With r2SCAN+rVV10, we obtain for rhombohedral Sc3UZrS5 in R3m (remark: the magnetic order is undecided) a largest atomic moment of 2.16 μB, a magnetisation of 0.16 T, a size of the spin polarisation at Fermi level of 29 % and a lead of parallel spins over the best other order of 3 meV per magnetic atom.
With LDA against the same mixture, we obtain for rhombohedral In2Sn7 in R-3m (compare: mixture) an energy in LDA above the mixture of its competing phases of -1 meV per atom.
With PBEsol+Gutzwiller, we obtain for tetragonal SrTi2O2F4 in I4/mmm a mass enhancement by the Gutzwiller approximation of 1.11, an electronic heat capacity coefficient γ by the Gutzwiller approximation, per formula unit of 9.4 mJ/(mol K²) and a root-mean-square local moment along one axis by the Gutzwiller approximation, on the most magnetic site of 1.28 μB.
Calculations on orthorhombic copper selenate in Cmcm with DFT (r2SCAN) yield a capacity on filling it with Li of 126 mAh/g and a mean voltage of filling it with Li of 3.03 V.